InGaS2 in R3m | r2SCAN+D3(BJ) | heat of formation -0.77 eV per atom